DFT results

Ni<sub>3</sub>InC (R-3m), C-site N (N<sub>C</sub>), sublattice concentration 1/7
functional: rev-vdW-DF2
density of electronic states g(E) within roughly 0.4 eV on either side of the Fermi level: 0.507 states/eV per atom

TiRhCoIn (I-4m2), Co-site Mn (Mn<sub>Co</sub>), sublattice concentration 1/8
functional: GGA-PBEsol
density of electronic states g(E) within roughly 0.4 eV on either side of the Fermi level: 0.588 states/eV per atom
spin polarisation in the vicinity of the Fermi level: 1.21 %
total spin moment m<sub>s</sub> of the cell: 0.859 μ_B
maximum local spin moment: 0.987 μ_B

La<sub>3</sub>Ga<sub>4</sub> (Immm)
functional: SG4
density of electronic states g(E) within roughly 0.4 eV on either side of the Fermi level: 0.883 states/eV per atom

Zr<sub>7</sub>TaAu<sub>2</sub>C<sub>4</sub>As<sub>2</sub> (P3m1), middle dopant–dopant configuration
functional: r2SCAN meta-GGA
density of electronic states g(E) within roughly 0.4 eV on either side of the Fermi level: 0.472 states/eV per atom